{"formula": "gaseous BH2Br", "case": "name: bromoborane", "xc": "G0W0@ωB97X-D3(BJ)//ωB97X-D3(BJ)", "remark": "not checked against measurements", "binding energy of occupied level 6, counted from the highest, with levels of like energy grouped [eV]": 24.7}